formula & symmetry & case & functional & remark & total magnetic moment per cell [μ_B] & maximum site-projected spin moment [μ_B] \\
\hline
natrite (Na2CO3) & - & C-site B (BC), 25% B doping & GGA-PBEsol & doubtful: the moment doesn't fit the electron count, so bands are partly filled on this k-mesh & 0.789 & 0.171 \\
ordered Cd0.5Zn0.5Te & P-4m2 & Cd-site Ga (GaCd), 1/8 substitution & GGA-PBE & doubtful & 0.500 & 0.101 \\
InAl2P2As & P3m1 & P-site S (SP) (next to 4 Al), 1/8 substitution & GGA-PBEsol & doubtful & 0.218 & 0.007 \\
β-HgS & F-43m & neutral Hg vacancy, 32-atom cell & r2SCAN+D3(BJ) & - & 0.002 & 0.000 \\